Computed values

formula  space group  system  theory  result  experiment
CuCdO2  P2/c  start: HSE06  spin-polarised G0W0@HSE06 (with r2SCAN+U's spin-orbit coupling added)  band gap by G0W0 from HSE06 with spin-orbit coupling 1.34 eV; splitting of the conduction edge between the spins by G0W0 from HSE06 with spin-orbit coupling 0.04 eV; margin from the conduction edge up to the lowest empty d level by G0W0 from HSE06 with spin-orbit coupling 2.07 eV  -
Hf2ZrTaFe8  P3m1, No. 156  (11-20) slab  r²SCAN  surface energy 2.67 J/m²  -
rutile titania  -  -  r2SCAN+U  energy of formation -3.29 eV per atom  formation enthalpy = -944.75 kJ/mol (rutile, 298.15 K, oxygen combustion calorimetry)
AuSn2SiAs3  Pc, No. 7  -  r2SCAN+rVV10  energy of formation -0.03 eV per atom  -
Lu2NiO5  P21/c, No. 14  -  r2SCAN+U  net moment 0.00 μB per atom  -
FePd2  Pnma, No. 62  -  GGA-PBEsol  largest atomic moment 3.14 μB; magnetisation 1.07 T; size of the spin polarisation at Fermi level 71 %; lead of parallel spins over the best other order 50 meV per magnetic atom  -
CrSnF7  P2/c, No. 13  -  r2SCAN+U+rVV10  net moment 0.00 μB per atom  -
Si4CN4  Pna21, No. 33  -  r²SCAN  volume 10.6 Å³ per atom  -
ReFe  P4/nmm, No. 129  -  r²SCAN  density 15.09 g/cm³; energy above competing phases 55 meV/atom; cohesive energy 6.05 eV/atom; states at Fermi level 0.60 per eV per atom  -
CaCoO2  P63mc, No. 186  -  r2SCAN+U  volume 13.1 Å³ per atom  -
BaCr2RuO6  Ama2, No. 40  -  r2SCAN+U  density 5.12 g/cm³; energy above competing phases 40 meV/atom  -
YFeOs  Cmcm, No. 63  -  r²SCAN  shear modulus 58 GPa; Young's modulus 154 GPa  -